DFT results

According to DFT (PBEsol), Au2MnBa in P4/mmm ((110) plane strained biaxially by -0.5%) has a strain component in the direction normal to (110) of 0.414 %.
According to DFT (PBE), HfZrO4 in P-4m2 (+1% biaxial strain in the (110) plane) has a strain component in the direction normal to (110) of -0.397 %.